Calculated properties

- orthorhombic ordered Hf0.6Zr0.4N (Immm, #71): rev-vdW-DF2 (remark: doubtful: it includes the strain energy of another functional's geometry) E_f -1.97 eV atom⁻¹
- orthorhombic PtNiGeSi (Pmc2_1, #26): MACE-MPA-0 (machine-learned potential) volume per atom 14.5 Å³ per atom
- Mg14AlGa (Amm2): GGA-PBEsol volume per atom 21.5 Å³ per atom
- 21R-SiC, sheared by +6.75% between the [11-20] and [1-100] axes: GGA-PBEsol ⟨dNN⟩ 1.866 Å, minimum distance from Si to its nearest neighbors 1.865 Å, longest Si bond length in the first coordination shell 1.913 Å
- rhombohedral ZrSi5C6 (R3, #146): PET-OMAD-S (machine-learned potential) volume per atom 11.2 Å³ per atom
- monoclinic Mg4SSe2Te (Pm, #6): GGA-PBEsol K0 46 GPa
- GaS, sheet, -1.2% biaxial strain in its plane: PET-OMat-S (machine-learned potential) lowest Γ-point phonon frequency excluding acoustic modes (imaginary reported as negative) 63.86 1/cm
- monoclinic ordered GeS0.25Se0.75 (Pm, #6): rev-vdW-DF2 volume per atom 22.8 Å³ per atom
- InTe (Fm-3m), -3% uniaxial strain along [001]: PBE+D3(BJ) (remark: without LO-TO splitting) highest optical phonon frequency at Γ 124 1/cm
- Hf3Ti3C4 (P3m1), at 4 GPa: GGA-PBEsol DOS within ~0.2 eV of EF 0.389 states/eV per atom
- tetragonal Ca2FeTaO6 (I4/m, #87): GGA-PBE (remark: not the ground state) E_f -2.58 eV atom⁻¹
- YCd4SbO4 (P4/mmm), on the lattice of YCd4AsO4: r²SCAN K0 116 GPa